r²SCAN run on diamond-cubic Ge (Fd-3m), interstitial F next to interstitial F, at the measured lattice, charge 0, C2h symmetry, atom: the other of the defect's two F, with 2 Ge and 1 F as neighbours (remark: the cell may be too small) finished: on-site IFC along the stiffest principal axis (rest of the lattice fixed) = 7.94 eV/Å², on-site force constant along the intermediate principal axis (all other atoms fixed) = 7.68 eV/Å², on-site force constant along the softest direction (all other atoms fixed) = 1.02 eV/Å²
r²SCAN run on zinc blende SiC, C self-interstitial (C_i), 3C polytype, charge +1, D2 but nearly D2d symmetry, atom: the defect's C, with 1 C and 2 Si as neighbours finished: on-site IFC along the stiffest principal axis (rest of the lattice fixed) = 60.0 eV/Å², on-site force constant along the intermediate principal axis (all other atoms fixed) = 29.4 eV/Å², on-site force constant along the softest direction (all other atoms fixed) = 6.92 eV/Å²
r²SCAN run on ferroelectric orthorhombic HfO2, O-Si pair (O_i–Si_Hf), charge +2, at a 3-fold site of O, C1 symmetry, atom: the defect's Si, with 5 O as neighbours finished: on-site IFC along the stiffest principal axis (rest of the lattice fixed) = 44.9 eV/Å², on-site force constant along the intermediate principal axis (all other atoms fixed) = 38.7 eV/Å², on-site force constant along the softest direction (all other atoms fixed) = 25.1 eV/Å²
r²SCAN run on bixbyite Sc2O3, N-N pair (N_O–N_O), charge +3, C1 symmetry, atom: one of the defect's two N, with 1 N and 3 Sc as neighbours finished: on-site IFC along the stiffest principal axis (rest of the lattice fixed) = 93.2 eV/Å², on-site force constant along the intermediate principal axis (all other atoms fixed) = 7.67 eV/Å², on-site force constant along the softest direction (all other atoms fixed) = 0.96 eV/Å²
r²SCAN run on HfSiO4 (I41/amd, no. 141), Y-Si pair (Y_Hf–Si_Hf), charge -1, Cs symmetry, atom: the defect's Si, with 5 O and 1 Si as neighbours finished: on-site IFC along the stiffest principal axis (rest of the lattice fixed) = 25.6 eV/Å², on-site force constant along the intermediate principal axis (all other atoms fixed) = 24.4 eV/Å², on-site force constant along the softest direction (all other atoms fixed) = 13.9 eV/Å²
r²SCAN run on alpha-quartz SiO2 (P3221), S on O's site, charge 0, C1 symmetry, atom: the defect's S, with 2 Si as neighbours finished: on-site IFC along the stiffest principal axis (rest of the lattice fixed) = 27.8 eV/Å², on-site force constant along the intermediate principal axis (all other atoms fixed) = 16.7 eV/Å², on-site force constant along the softest direction (all other atoms fixed) = 3.05 eV/Å²
r²SCAN run on HfZrO4 (Pc), N on O's site next to Si on Hf's site, polar orthorhombic phase, Hf and Zr in alternate (001) planes, charge -1, at a 4-fold site of O, C1 symmetry, atom: the defect's Si, with 3 O, 1 N and 1 Zr as neighbours finished: on-site IFC along the stiffest principal axis (rest of the lattice fixed) = 50.9 eV/Å², on-site force constant along the intermediate principal axis (all other atoms fixed) = 41.1 eV/Å², on-site force constant along the softest direction (all other atoms fixed) = 23.9 eV/Å²
r²SCAN run on 2H-WSe2, O-N pair (O_Se–N_Se), 2H polytype, at the measured lattice, charge -1, C3v symmetry, atom: the defect's N, with 3 W and 1 O as neighbours finished: on-site IFC along the stiffest principal axis (rest of the lattice fixed) = 20.5 eV/Å², on-site force constant along the intermediate principal axis (all other atoms fixed) = 15.4 eV/Å², on-site force constant along the softest direction (all other atoms fixed) = 15.2 eV/Å²